DFT results

## Si(110):H with a single H on every topmost Si atom, O atom (in C5H3F6O2; bonded to C, and to Si of the surface; accepting an H bond from O) of reacted hexafluoroacetylacetone (enol) (turned into C5H3F6O2 (with H from the slab, on Si)), coverage 0.80 per nm²
PBEsol ΔSCF on r²SCAN+rVV10 geometries results
remark: its lab check passed, but had no case like this; other products may be lower
O 1s core-level binding energy (CLBE, from the surface's pre-adsorption vacuum level, aligned to one measured peak): 536.89 eV

## beta-gallium(III) oxide in C2/m, vacancy–hafnium complex (V_Ga–Hf_Ga), on the Ga site with 4 O neighbours at a mean 1.84 Å and the Ga site with 4 O neighbours at a mean 1.84 Å, net spin 2 μB at charge 0 and 1 μB at charge -1
HISS results
remark: it has rearranged away from the named sites; one charge is never the lowest (negative U); the host also self-traps holes; from an extrapolated curve; such barriers missed their lab check, and real ones can be far lower
classical barrier for hole capture at charge state -1 (configuration-coordinate diagram): 0.26 eV

## V_O–F complex near the a-La2O3/a-SiO2 interface, 0.5 Å into the amorphous La2O3 from interface 1
DFT (r2SCAN) results
remark: one site in one model; a metastable level in HSE06; includes a wider rearrangement of the stack; the same calculation in HSE06 missed its lab check
E_t − E_v (0/-1), a-La2O3: 1.68 eV

## H-passivated Ge(100)-2×1 surface made up of H–Ge–Ge–H dimers, band of the antisymmetric C-H stretch of CH3 bonded to C (6 modes per cell) at the reacting site after the step Ge-H* + Hf(NEtMe)4 → Ge-Hf(NEtMe)3* + HNEtMe, 1.3 nm² cell
DFT-PBEsol results
remark: not checked against measurements; the product may have lower forms
IR intensity per cell with the field normal to the surface: 18 km/mol